- V-Ni compound V4Ni3 [P6/mmm, no. 191]: HSE D(E) averaged from about 0.4 eV below to about 0.4 eV above E_F 0.702 states/eV per atom
- La-Co-Ga compound La3Co7Ga2 [C2/m, no. 12]: GGA-PBEsol D(E) averaged from about 0.4 eV below to about 0.4 eV above E_F 1.179 states/eV per atom, electron spin polarization in an energy window around E_F -12.70 %, largest local spin magnetic moment μ_spin 0.694 Bohr magnetons
- La-Ni-Cu compound LaNi6Cu6 [C2/m, no. 12]: r²SCAN D(E) averaged from about 0.4 eV below to about 0.4 eV above E_F 0.791 states/eV per atom
- HfMn4Al [F-43m], Fe substituting for Mn, 1 in 16: TM (remark: doubtful) D(E) averaged from about 0.4 eV below to about 0.4 eV above E_F 0.971 states/eV per atom, electron spin polarization in an energy window around E_F -1.38 %, total magnetic moment per cell 5.348 Bohr magnetons, largest local spin magnetic moment μ_spin 2.007 Bohr magnetons
- calcium vanadium oxide (CaV2O4) [Cmcm, no. 63], Ni at the vanadium position, 1 out of 12: GGA-PBEsol (remark: doubtful) D(E) averaged from about 0.4 eV below to about 0.4 eV above E_F 0.448 states/eV per atom
- NiAu2In [P4/mmm], neutral Ni-on-In antisite, 32-atom cell: LDA D(E) averaged from about 0.4 eV below to about 0.4 eV above E_F 0.531 states/eV per atom
- SrZrCu10 [Pmmm], Zn substituting for Cu (site 2 of 5), 1 in 20: optB88-vdW D(E) averaged from about 0.4 eV below to about 0.4 eV above E_F 0.547 states/eV per atom
- Ta-Nb-Mo compound TaNb2Mo5 [I4/mmm, no. 139]: vdW-DF2 D(E) averaged from about 0.4 eV below to about 0.4 eV above E_F 0.599 states/eV per atom
- zirconium tantalum aluminum carbide (Zr3Ta2AlC2) [P3m1, no. 156], neutral Zr vacancy (site 2 of 3), 32-atom simulation cell: r²SCAN+rVV10+SOC D(E) averaged from about 0.4 eV below to about 0.4 eV above E_F 0.654 states/eV per atom
- Ni3CoGe2Si2 [Amm2, no. 38], Pt at the Co position, 1 out of 4: LDA D(E) averaged from about 0.4 eV below to about 0.4 eV above E_F 0.248 states/eV per atom
- Mn2Ga2Ge [P-3m1], neutral Ge interstitial, 30-atom cell: GGA-PBEsol D(E) averaged from about 0.4 eV below to about 0.4 eV above E_F 0.563 states/eV per atom, electron spin polarization in an energy window around E_F 0.41 %, total magnetic moment per cell 23.06 Bohr magnetons, largest local spin magnetic moment μ_spin 2.355 Bohr magnetons
- HfSbTe [C2/m, no. 12], neutral Hf vacancy, 30-atom simulation cell: HISS D(E) averaged from about 0.4 eV below to about 0.4 eV above E_F 0.240 states/eV per atom
- Sc7Ga3N2 [Cmmm]: HSE D(E) averaged from about 0.4 eV below to about 0.4 eV above E_F 0.327 states/eV per atom
- Zr-Ti-Sn compound ZrTi6Sn4 [C2/m, no. 12]: AM05 D(E) averaged from about 0.4 eV below to about 0.4 eV above E_F 1.068 states/eV per atom
- In2SnGeTe4 [P2/m], neutral Sn-on-Ge antisite, 32-atom cell: BLYP D(E) averaged from about 0.4 eV below to about 0.4 eV above E_F 0.424 states/eV per atom
- titanium platinum sulfide (TiPtS4) [I4_1md, no. 109]: HSEsol D(E) averaged from about 0.4 eV below to about 0.4 eV above E_F 0.164 states/eV per atom
- Fe-Pt-Co compound Fe4Pt3Co [P-1, no. 2]: r²SCAN+rVV10 D(E) averaged from about 0.4 eV below to about 0.4 eV above E_F 0.616 states/eV per atom, electron spin polarization in an energy window around E_F -61.99 %, largest local spin magnetic moment μ_spin 3.309 Bohr magnetons
- Pt-Al compound Pt3Al [I4/mcm, no. 140], Ge at the Pt position (site 1 of 2), 4.17% Ge doping: r²SCAN (remark: doubtful: the cell's symmetry or starting geometry may have kept it from a lower structure) D(E) averaged from about 0.4 eV below to about 0.4 eV above E_F 0.444 states/eV per atom
- In-Sn compound In5Sn3 [P4/mmm, no. 123], neutral In vacancy (site 1 of 3), 32-atom simulation cell: r²SCAN (remark: doubtful) D(E) averaged from about 0.4 eV below to about 0.4 eV above E_F 0.450 states/eV per atom
- Ir-Al compound Ir2Al3 [P-3m1, no. 164], neutral Kr interstitial defect, 45-atom simulation cell: r²SCAN D(E) averaged from about 0.4 eV below to about 0.4 eV above E_F 0.356 states/eV per atom
- HfTi4Te10 [P-3m1], As substituting for Te (site 5 of 5), 1 in 30: optB88-vdW D(E) averaged from about 0.4 eV below to about 0.4 eV above E_F 0.459 states/eV per atom
- YbPdPb [P-62m], Zr substituting for Yb, 1 in 9: HSEsol (remark: doubtful) D(E) averaged from about 0.4 eV below to about 0.4 eV above E_F 0.430 states/eV per atom
- hafnium tantalum niobium carbide (Hf3Ta2NbC6) [P-3m1, no. 164], Sc at the Hf position (site 2 of 2), 1 out of 9: GGA-PBEsol D(E) averaged from about 0.4 eV below to about 0.4 eV above E_F 0.272 states/eV per atom
- cerium nickel boride (CeNiB4) [I4/mmm, no. 139], neutral Ni-on-B antisite (3-fold site), 24-atom simulation cell: r²SCAN D(E) averaged from about 0.4 eV below to about 0.4 eV above E_F 0.849 states/eV per atom